ZrTiN2 [P4/mmm, #123] was studied in DFT (PBEsol), where its lattice constant a equals 3.120 Å, its lattice constant c equals 4.400 Å, its density equals 6.479 g/cm³ and its mean distance to the nearest neighbour equals 2.200 Å. HfZrO4 [Pc] was studied in GLLB-SC, where its electron effective mass equals 1.78 electron masses. Within optB88-vdW, Co3Ge2 [P-6m2, #187] (-0.75% [0001] uniaxial strain) is found to have a density of states within about 0.2 eV of the Fermi level of 0.861 states/eV per atom, a spin polarisation near the Fermi level of -24.58 % and a largest spin moment on one atom of 0.760 μB. Within rev-vdW-DF2, Zr2S3Se [P-6m2, #187] (remark: doubtful) is found to have a density of states within about 0.4 eV of the Fermi level of 0.261 states/eV per atom. Ge5Si2C3 [Cm, #8] was studied in DFT-LDA (remark: doubtful: it includes the strain energy of another functional's geometry), where its formation energy equals 0.5 eV per atom. Within DFT (PBEsol), SrCd2Ag [P4/mmm, #123] (remark: without LO-TO splitting) is found to have a highest zone-center phonon of 118 cm⁻¹. Sn3Ge3Si2 [P3m1, #156] was studied in DFT (PBE), where its lowest optical phonon at the zone centre (negative if imaginary) equals 33.18 cm⁻¹. Within MACE-MPA-0 (machine-learned potential), AgLi7O4 [R-3m, #166] is found to have a volume of 13 Å³ per atom. In experiments on unstrained Si3N4 (c (cubic), Fd-3m), the band gap is 4.8 eV. β-silicon nitride (+1% (10-10) biaxial strain, out-of-plane dimension fixed) was studied in GFN1-xTB (tight binding), where its calculated smallest direct gap equals 5.130 eV. Within rigid-ion Morse (force field), GeSi2O6 [C2, #5] is found to have a volume of 14 Å³ per atom. Within rev-vdW-DF2, GaBP2 [R3m, #160] ((0001) biaxial strain, ε = -4.5%) is found to have a volume of 15 Å³ per atom. ScInSi2O7 [C2, #5] was studied in r2SCAN meta-GGA, where its lowest optical phonon at the zone centre (negative if imaginary) equals 135.5 cm⁻¹. Within DFT (PBE), Cu3NbSe2S2 [Cmm2, #35] ((001) biaxial strain, ε = -1%) is found to have a volume of 22 Å³ per atom. Mo3SnS8 [Imm2, #44] ((010) biaxial strain, ε = +0.75%) was studied in DFT-LDA, where its density of states within about 0.4 eV of the Fermi level equals 0.226 states/eV per atom. Within r2SCAN meta-GGA, W3MoS8 [P-6m2, #187] (remark: doubtful: it includes the strain energy of another functional's geometry) is found to have a formation energy of -0.9 eV per atom. Within Stillinger-Weber (force field), ZnHgSSe [P3m1] (at 0.5 GPa) is found to have a volume of 24 Å³ per atom.